r2SCAN meta-GGA gives intermetallic LaIn2 (space group Imma) (non-spin-polarized) a bulk modulus of 57 GPa.
DFT (PBE) predicts that ZrB (space group P-6m2) (no spin) has a bulk modulus of 156 GPa.
r2SCAN meta-GGA gives BiCdO2Cl (space group P21/m) a bulk modulus of 41 GPa.
r2SCAN meta-GGA predicts that intermetallic Mn2Be3Ga (space group R-3m) has a bulk modulus of 104 GPa.
DFT (PBE) predicts that Zr4Zn3Ga11 (space group Pmmm) has a bulk modulus of 91 GPa.
r2SCAN meta-GGA gives Pd5PtBi4 (space group Pmm2) (no spin) a bulk modulus of 110 GPa.
r2SCAN meta-GGA gives Sc3CoC4 (space group Immm) a bulk modulus of 192 GPa.
r2SCAN+U predicts that CoO(OH) (space group Pnma) (non-spin-polarized) has a bulk modulus of 168 GPa.